Calculated properties

## YThBi3Te (P4/nmm, tetragonal), spin polarization neglected
r2SCAN+rVV10 results
volume: 30.7 Å³ per atom

## Ca2SnTeO7 (Imma, orthorhombic)
hybrid DFT (HSE06) results
volume: 12.8 Å³ per atom

## gamma-LaB3O6
DFT (r2SCAN) results
density: 4.96 g/cm³
energy relative to the most stable decomposition products: 2 meV per atom
crystal binding energy relative to isolated atoms: 6.94 eV/atom
experimental value: LaB3O6 (monoclinic, C2/c): density = 4.18 g/cm³ (single crystal)

## CuNi3O4 (C2/m, monoclinic)
r2SCAN+U+rVV10 results
ΔE_f: -1.11 eV/atom